DFT (r2SCAN) run on In₃GaAl₃N₇ (Cm), Cd atom occupying an In lattice site (site 1 of 3), 1/6 substitution finished: a = 14.54 Å, unit-cell edge length b = 3.245 Å, c = 8.062 Å, ⟨d⟩ from the doped site to its 4 NNs = 2.214 Å, ΔV_atom/V_atom = 0.218 %
MS-PBEl run on TaRu₃Al₂ (P4/mmm) finished: D(E) averaged from about 0.4 eV below to about 0.4 eV above E_F = 0.390 states/eV per atom
BEEF-vdW run on Na2LaSbTe4 (P2/m), Bi substituting for Te (next to 1 La, 3 Na and 2 Sb), 1 in 16 finished: total spin moment per cell = 0.987 μB, maximum spin magnetic moment on a single atom = 0.272 μB
DFT-LDA run on Ru₆IrAg (P4/mmm), neutral O interstitial, 32-atom supercell, referenced to the pure elements (remark: doubtful: it includes the strain energy of another functional's geometry) finished: energy of formation = -1.2 eV
vdW-DF2 run on In2GaAlP4 (Amm2), neutral In vacancy, 32-atom cell, from the pure elements finished: energy of formation = 3.5 eV
DFT (r2SCAN) run on MnFe4PtNi2 (Cm) finished: D(E) averaged from about 0.2 eV below to about 0.2 eV above E_F = 0.700 states/eV per atom, spin polarization around the Fermi energy = -54.38 %, maximum spin magnetic moment on a single atom = 3.602 μB
hybrid DFT (HSE06) run on BaInCrF6 (P3m1) finished: calculated widest DOS gap near the Fermi level E_F = 4.229 eV, calculated E_LUMO − E_HOMO = 4.229 eV, maximum spin magnetic moment on a single atom = 2.572 μB
HSE06+D3 run on AuNbS₃ (P2₁/m) finished: atomic volume = 21 Å3/atom